DFT results

| formula | system | functional | remark | result |
|---|---|---|---|---|
| h-BN-like Al$_{0.67}$Sc$_{0.33}$N with 16.7% Y substitution on the cation sublattice, layers constrained to be planar | epitaxial constraint: wurtzite-phase (0001), biaxial strain +1%, single quasirandom configuration, Al$_{24}$Sc$_{16}$Y$_8$N$_{48}$ | r²SCAN+rVV10 | - | volume per cation site 23.53 Å3; ratio of the c to the a lattice parameter 1.337; half the trace of the in-plane stress tensor (tensile positive) -11.5 GPa |
| Sr-substituted polar orthorhombic Hf$_{0.5}$Zr$_{0.5}$O$_2$ with Sr on 6.25% of cation sites and 3.12% of the O sites vacant to compensate it | +2% biaxially strained (111) film, disorder represented by a single Hf$_{15}$Zr$_{15}$Sr$_2$O$_{62}$ SQS, concerted polarization flip via Pbcm as the oxygens pass between cations from one side of their plane to the other | r²SCAN+rVV10 | - | transition-state volume per cation 34.25 Å3; theoretical band gap E$_g$ (at the transition state) 3.91 eV |
| Ba-substituted polar orthorhombic Hf$_{0.5}$Zr$_{0.5}$O$_2$ with Ba on 6.25% of cation sites and 3.12% of the O sites vacant to compensate it | Hf$_{15}$Zr$_{15}$Ba$_2$O$_{62}$ SQS supercell, one configuration, matched to the polar phase's (001) plane at -2% biaxial strain, own lowest-energy orientation | r²SCAN+rVV10 | - | volume per cation site 34.04 Å3; half the trace of the in-plane stress tensor (tensile positive) -0.8 GPa |
| Gd-substituted polar orthorhombic HfO$_2$ with Gd on 6.25% of cation sites and 1.56% of the O sites vacant to compensate it | +1% biaxially strained (001) film, disorder represented by a single Hf$_{30}$Gd$_2$O$_{63}$ SQS, concerted polarization flip via Pbcm as the oxygens pass between cations from one side of their plane to the other | r²SCAN+rVV10 | 4f levels left out | transition-state volume per cation 33.17 Å3; theoretical band gap E$_g$ (at the transition state) 3.77 eV |
| wurtzite GaN co-doped with Ca (8.33% of cation sites) and Si (8.33% of cation sites) | (0001) film, +2% biaxial strain, one Ga$_{40}$Ca$_4$Si$_4$N$_{48}$ SQS, lowest-barrier unconstrained switching path found, 48 f.u. | r²SCAN+rVV10 | - | transition-state volume per cation 24.02 Å3; c/a ratio at the transition state 1.594; theoretical band gap E$_g$ (at the transition state) 1.88 eV |
| non-polar orthorhombic (Pbcn) HfO2 with La on 3.12% of the cation sites and V on 3.12% of the cation sites | stress-free, one quasi-random Hf30LaVO64 cell | r²SCAN+rVV10 | - | volume per cation site 36.43 Å3 |
| Al-substituted polar orthorhombic Hf$_{0.5}$Zr$_{0.5}$O$_2$ with Al on 6.25% of cation sites and 1.56% of the O sites vacant to compensate it | +1% biaxially strained (001) film, disorder represented by a single Hf$_{15}$Zr$_{15}$Al$_2$O$_{63}$ SQS, concerted polarization flip via Pbcm as the oxygens pass between cations from one side of their plane to the other | r²SCAN+rVV10 | - | transition-state volume per cation 32.86 Å3; theoretical band gap E$_g$ (at the transition state) 3.76 eV |
| rocksalt-structured AlN with 25% of its cation sites taken by Zn and 25% by Ge | fully relaxed, single Al$_{24}$Zn$_{12}$Ge$_{12}$N$_{48}$ SQS | r²SCAN+rVV10 | - | volume per cation site 17.72 Å3 |
| polar orthorhombic (Pca21) ZrO2 with Nd on 6.25% of the cation sites and compensating vacancies on 1.56% of the O sites | clamped to the polar phase's (001) plane at 0% biaxial strain, in its own lowest orientation, one quasi-random Zr30Nd2O63 cell | r²SCAN+rVV10 | - | volume per cation site 34.47 Å3; half the trace of the in-plane stress tensor (tensile positive) 0.0 GPa |
| layered hexagonal (held flat) ZnO with Y on 8.33% of the cation sites and compensating vacancies on 4.17% of the cation sites | stress-free, one quasi-random Zn42Y4O48 cell | r²SCAN+rVV10 | - | volume per cation site 23.03 Å3; ratio of the c to the a lattice parameter 1.295 |
| non-centrosymmetric orthorhombic Pca21 ZrO$_2$ with Se on 6.25% of the anion positions | Zr$_{32}$O$_{60}$Se$_4$ simulation cell under stress-free conditions, homogeneous 180° switching through the Pbcm structure with oxygen crossing the metal-atom planes | r²SCAN+rVV10 | - | transition-state volume per cation 35.19 Å3; theoretical band gap E$_g$ (at the transition state) 2.43 eV |
| antipolar orthorhombic (Pbca) HfO2 with Ti on 12.5% of the cation sites | clamped to the polar phase's (001) plane at -2% biaxial strain, in its own lowest orientation, one quasi-random Hf28Ti4O64 cell | r²SCAN+rVV10 | - | volume per cation site 32.33 Å3; half the trace of the in-plane stress tensor (tensile positive) 0.9 GPa |
| Pca2₁ HfO$_2$ with Ba on 3.12% and Nb on 6.25% of the cation sites | 0 GPa, one Hf$_{29}$Nb$_2$BaO$_{64}$ quasirandom supercell, spatially uniform +P to −P switching, tetragonal pathway | r²SCAN+rVV10 | - | transition-state volume per cation 33.71 Å3; theoretical band gap E$_g$ (at the transition state) 3.65 eV |
| silicon-doped, cation-deficient Al$_{0.75}$Sc$_{0.25}$N, hexagonal BN-like polymorph with planarity enforced, 6.25% dopant and 2.08% compensating vacancies on cation sites | epitaxial constraint: wurtzite-phase (0001), biaxial strain +3%, single quasirandom configuration, Al$_{32}$Sc$_{12}$Si$_3$N$_{48}$ | r²SCAN+rVV10 | - | volume per cation site 20.60 Å3; ratio of the c to the a lattice parameter 1.314; half the trace of the in-plane stress tensor (tensile positive) -9.0 GPa |
| polar orthorhombic (Pca21) ZrO$_2$ with N on 1.56% of the anion sites and Cl on 1.56% of the anion sites | σ = 0, Zr$_{32}$O$_{62}$NCl supercell | r²SCAN+rVV10 | - | volume per cation site 34.24 Å3; mean displacement of the anions along the polar axis from the cubic fluorite positions 0.294 Å |
| rock salt Al0.67Sc0.33N with P on 2.08% of the anion sites | fully relaxed, single Al$_{32}$Sc$_{16}$PN$_{47}$ SQS | r²SCAN+rVV10 | - | volume per cation site 19.04 Å3 |
| tetragonal P42/nmc ZrO$_2$ with Sn substituting 6.25% of the cations | Zr$_{30}$Sn$_2$O$_{64}$ SQS supercell, one configuration, matched to the polar phase's (111) plane at 0% biaxial strain, own lowest-energy orientation | r²SCAN+rVV10 | - | volume per cation site 33.74 Å3; half the trace of the in-plane stress tensor (tensile positive) 0.1 GPa |
| Pca2₁ HfO$_2$ with Mg on 3.12% and Mo on 3.12% of the cation sites | unstressed, one Hf$_{30}$MgMoO$_{64}$ SQS, uniform polarization inversion, SA-type oxygen displacement across the cation planes, Pbcm structure on the path | r²SCAN+rVV10 | - | transition-state volume per cation 32.20 Å3; theoretical band gap E$_g$ (at the transition state) 2.01 eV |
| wurtzite GaN with In on 8.33% of the cation sites | (0001) film at -1% biaxial strain, one quasi-random Ga44In4N48 cell, lowest unconstrained path found for polarization reversal in 48 formula units | r²SCAN+rVV10 | - | transition-state volume per cation 23.39 Å3; c/a ratio at the transition state 1.688; theoretical band gap E$_g$ (at the transition state) 2.03 eV |
| rocksalt-structured Al$_{0.67}$Sc$_{0.33}$N with 8.33% of its cation sites taken by Ca and 8.33% by Hf | fully relaxed, single Al$_{24}$Sc$_{16}$Hf$_4$Ca$_4$N$_{48}$ SQS | r²SCAN+rVV10 | - | volume per cation site 20.40 Å3 |
| polar orthorhombic (Pca21) HfO2 with Sc on 6.25% of the cation sites and compensating vacancies on 1.56% of the O sites | (111) film at -3% biaxial strain, one quasi-random Hf30Sc2O63 cell, uniform polarization reversal with the polar and spacer layers swapping roles | r²SCAN+rVV10 | - | transition-state volume per cation 32.53 Å3; theoretical band gap E$_g$ (at the transition state) 4.24 eV |
| wurtzite Al$_{0.67}$Sc$_{0.33}$N with 4.17% Hf on the cation sublattice and 4.17% C on the anion sublattice | stress-free, one Al$_{30}$Sc$_{16}$Hf$_2$C$_2$N$_{46}$ SQS, homogeneous ferroelectric reversal along the path through the layered-hexagonal nonpolar reference | r²SCAN+rVV10 | - | transition-state volume per cation 22.38 Å3; c/a ratio at the transition state 1.274; theoretical band gap E$_g$ (at the transition state) 1.21 eV |
| polar orthorhombic (Pca21) ZrO2 with Zn on 6.25% of the cation sites and W on 6.25% of the cation sites | stress-free, one quasi-random Zr28Zn2W2O64 cell, lowest unconstrained path found for polarization reversal in 32 formula units | r²SCAN+rVV10 | - | transition-state volume per cation 33.96 Å3; theoretical band gap E$_g$ (at the transition state) 3.09 eV |
| wurtzite AlN co-doped with B (16.7% of cation sites) and Lu (16.7% of cation sites) | zero stress, single Al$_{32}$B$_8$Lu$_8$N$_{48}$ SQS, lowest-energy unconstrained switching path found, 48 f.u. reversed | r²SCAN+rVV10 | - | transition-state volume per cation 22.03 Å3; c/a ratio at the transition state 1.536; theoretical band gap E$_g$ (at the transition state) 3.09 eV |
| calcium and germanium co-doped zinc blende AlN, 4.17 at.% Ca and 4.17 at.% Ge on the cation sublattice | fully relaxed, single Al$_{44}$Ca$_2$Ge$_2$N$_{48}$ SQS | r²SCAN+rVV10 | - | volume per cation site 21.33 Å3 |
| wurtzite ZnO with In on 8.33% of the cation sites and compensating vacancies on 4.17% of the cation sites | stress-free, one quasi-random Zn42In4O48 cell, lowest unconstrained path found for polarization reversal in 48 formula units | r²SCAN+rVV10 | - | transition-state volume per cation 24.28 Å3; c/a ratio at the transition state 1.581; theoretical band gap E$_g$ (at the transition state) 1.06 eV |
| rocksalt-structured GaN with 2.08% of its cation sites taken by Li and 4.17% by Ti | fully relaxed, single Ga$_{45}$Ti$_2$LiN$_{48}$ SQS | r²SCAN+rVV10 | - | volume per cation site 18.70 Å3 |
| Hf$_{0.5}$Zr$_{0.5}$O$_2$ in space group Pca2₁ (No. 29) | (011) layer under equibiaxial strain of +2%, one Hf$_{16}$Zr$_{16}$O$_{64}$ special quasi-random cell, domain-wall-free polarization reversal through the tetragonal phase | r²SCAN+rVV10 | the tetragonal structure is distorted | transition-state volume per cation 34.45 Å3; theoretical band gap E$_g$ (at the transition state) 4.84 eV |
| wurtzite GaN with Li on 8.33% of the cation sites and P on 8.33% of the cation sites | stress-free, one quasi-random Ga40Li4P4N48 cell, uniform polarization reversal through the layered hexagonal structure | r²SCAN+rVV10 | - | transition-state volume per cation 21.54 Å3; c/a ratio at the transition state 1.401; theoretical band gap E$_g$ (at the transition state) 1.46 eV |
| wurtzite Al$_{0.67}$Sc$_{0.33}$N with 8.33% Hf on the cation sublattice and 8.33% C on the anion sublattice | fully relaxed, single Al$_{28}$Sc$_{16}$Hf$_4$C$_4$N$_{44}$ SQS | r²SCAN+rVV10 | - | volume per cation site 23.78 Å3; ratio of the c to the a lattice parameter 1.475; internal parameter u averaged over the cell 0.4084 |
| GaN with dual cation substitution by Ca (16.7%) and Si (16.7%) in the layered-hexagonal (h-BN-type) phase, layers held planar | epitaxial constraint: wurtzite-phase (0001), biaxial strain -2%, single quasirandom configuration, Ga$_{32}$Ca$_8$Si$_8$N$_{48}$ | r²SCAN+rVV10 | - | volume per cation site 25.08 Å3; ratio of the c to the a lattice parameter 1.821; half the trace of the in-plane stress tensor (tensile positive) -5.0 GPa |
| polar orthorhombic (Pca21) ZrO2 with Nb on 6.25% of the cation sites and N on 3.12% of the anion sites | stress-free, one quasi-random Zr30Nb2O62N2 cell, uniform polarization reversal with oxygen crossing the cation planes, through Pbcm | r²SCAN+rVV10 | - | transition-state volume per cation 33.03 Å3; theoretical band gap E$_g$ (at the transition state) 3.61 eV |